Calculated properties

crystal & case & theory & a-axis lattice constant [angstrom] & mean NN distance [angstrom] & thickness d from the bottommost to the topmost atom [angstrom] \\
\hline
Au & (111) film, about 9 Å thick & PBE & 4.665 & 2.765 & 6.965 \\